orthorhombic C₄H₄CuO₆ (P2₁2₁2) by HSE06 => calculated Eg^dir 4.06 eV